Computed values

Ni2AuZn, thin film exposing the (100) face, about 8 Å thick (on the ordered crystal's own axes), with Pt for the outermost Au by HSE12s (remark: doubtful: the cells may be in different spin or electronic states, so their differences needn't come from the stated change) => work function 4.64 eV
MnFeCoPd in P4mm, (110)-oriented surface, 3.8 Å film by r2SCAN meta-GGA => work function 4.51 eV
MoReS3Se in Cm, sheet, 1 layer by HSE06+D3(BJ) (remark: doubtful) => work function 4.26 eV
Y2V2O7 in C2/m, (110)-oriented surface, 5.3 Å film by r2SCAN+D3(BJ) => work function 3.45 eV
Ni5CuAl4 in P4/mmm, (110)-oriented surface, 8.1 Å film by DFT (PBEsol) => work function 4.82 eV
NiAl2, thin film exposing the (100) face, about 8 Å thick ({100} on the underlying tetragonal axes) by HSE06 hybrid DFT (remark: doubtful) => work function 4.62 eV
Hf6CuZn5 in Immm, (001) surface, 6.9 Å film by DFT (PBEsol) => work function 4.42 eV
SrMgZn2 in R-3m, (11-20)-oriented surface, 4.6 Å film by TASK => work function 3.07 eV
Sc3ZnAl2 in P4/mmm, (101) surface, 12.5 Å film by HISS => work function 3.82 eV
TiNbNi2Zn2 in P-3m1, (10-10)-oriented surface, 14.7 Å film by r2SCAN+rVV10 => work function 4.91 eV
Mn5FeCo6 in Cmmm, (010)-oriented surface, 6.0 Å film by r2SCAN+rVV10 => work function 4.51 eV
PtPd2Te3Se3 in R3, sheet, 4 layers by rVV10 (remark: doubtful) => work function 4.71 eV
Ta2NbC3 in Cmcm, (001)-oriented surface, 8.9 Å film by r2SCAN meta-GGA => work function 3.49 eV
CaCuP2, (100) film, about 10 Å thick (on the ordered crystal's own axes), with La for the outermost Ca by DFT-LDA (remark: doubtful) => work function 4.23 eV
V4SiSb2 in I4/mcm, (101)-oriented surface, 10.5 Å film by r2SCAN meta-GGA => work function 4.29 eV
WReS4 in Pmmn, 2D sheet, 3 layers by HSE06 hybrid DFT => work function 4.32 eV
Nb6Mo5Mn in Immm, (001) surface, 13.4 Å film by HSE06 hybrid DFT => work function 4.62 eV
CoAl6Ge2 in P-62m, (10-10)-oriented surface, 5.7 Å film by SOGGA (remark: doubtful) => work function 4.31 eV
HfAu4Ga, thin film exposing the (100) face, about 7 Å thick ({110} on the underlying tetragonal axes) by DFT (PBEsol) => work function 4.81 eV
MgYPt2 in Fm-3m, (110)-oriented surface, 4.7 Å film by HSE06 hybrid DFT => work function 3.17 eV
In8Al in I4/mmm, (100)-oriented surface, 5.1 Å film by DFT (PBEsol) => work function 4.16 eV
Ti3Mo5 in C2/m, (010) surface, 9.0 Å film by HSE06 hybrid DFT => work function 4.67 eV
MgYAl4 in Immm, (100) surface, 11.2 Å film by r2SCAN meta-GGA => work function 4.09 eV
BaFeSi3, thin film exposing the (100) face, about 8 Å thick (on the ordered crystal's own axes), with Ni for the outermost Fe by r2SCAN-L => work function 3.24 eV